When Ta_Hf–Zr_Hf in orthorhombic Hf1 O2 (#29) (charge 0, spin 1/2, about C1 symmetry, nucleus: O with 3 Hf at 2.03 to 2.14 Å, 3.47 Å from the atom with the most spin) is calculated with r2SCAN on HSE06 geometries (remark: the electron may be partly the host's own), the eQV_zz/h at the ¹⁷O nucleus is 1.70 MHz and the spin-up minus spin-down electron count in the atom's Voronoi cell is 0.011 electrons.

When C_Al–F_O in sapphire (Al2O3) (charge +3, spin 1/2, about C1 symmetry, nucleus: O with 3 Al at 1.88 to 2.00 Å, with the most spin) is calculated with r2SCAN on HSE06 geometries, the eQV_zz/h at the ¹⁷O nucleus is -10.1 MHz and the spin-up minus spin-down electron count in the atom's Voronoi cell is 0.668 electrons.